MoNiRh (space group P6_3/mmc) | TASK | net moment: 0.4 μB per atom
AlO6Sb2Sc (space group R3m), +0.75% shear strain between [1-100] and [0001] | DFT (r2SCAN) | calculated band gap: 3.7 eV